Computed values

third transition state in the aqueous cleavage of the Ti-N bond of Ti(OOH)(OH)2-NHTi(OH)3 (a cluster model of titanium nitride in peroxide) by HO2⁻ (keeping its O-O bond), 3 further explicit waters, etchant at 1 mol/L, a path on which the metal first binds the new group; at this point: H transfer; B3LYP-D4/C-PCM; Ti-N distance (bond to the leaving group): 2.096 Å; magnitude of the imaginary frequency: 688 cm-1
exchange reaction Ti(CH3)Cl3(g) + Al(N(CH3)2)3(g) → Ti(N(CH3)2)(CH3)Cl2(g) + Al(N(CH3)2)2Cl(g); ωB97X-D3(BJ); Ti-N distance (new bond in the first product): 1.83 Å; Ti-N Mayer bond order (new bond in the first product): 1.17; Hirshfeld charge on the Ti in the first product: 0.47 e; Al-Cl distance (new bond in the second product): 2.10 Å; Al-Cl Mayer bond order (new bond in the second product): 1.13; Hirshfeld charge on the Al in the second product: 0.57 e
second transition state in the aqueous cleavage of the Ti-N bond of TiF3-NHTi(OH)3 (a cluster model of the oxidised surface of a nitride of Ti) by HO2⁻ (keeping its O-O bond), 3 further explicit waters, etchant at 1 mol/L, a path on which the metal first binds the new group; at this point: H transfer; B3LYP-D4/C-PCM; Ti-N distance (bond to the leaving group): 2.184 Å; magnitude of the imaginary frequency: 455 cm-1